{"formula": "diamond cubic Si", "sg": "Fd-3m", "case": "B on Si's site next to N on Si's site, charge -1, C3v symmetry", "xc": "r²SCAN", "average N–Si bond length (3 bonds of the defect N, 64-site supercell, single k-point) [angstrom]": 1.847, "average B–Si bond length (3 bonds of the defect B, 64-site supercell, single k-point) [angstrom]": 2.018, "total spin magnetic moment [μ_B]": 1}